DFT results

At the DFT-HSE06 level, monoclinic BeAg2I3Br (Cm) (remark: doubtful: it includes the strain energy of another functional's geometry) shows a BeAg2I4–BeAg2Br4 mixing energy (I-42m endmembers as reference) of 0.398 meV per atom.

At the rSCAN level, monoclinic BeAg2IBr3 (Cm) (remark: doubtful: it includes the strain energy of another functional's geometry) shows a BeAg2I4–BeAg2Br4 mixing energy (I-42m endmembers as reference) of -1.117 meV per atom.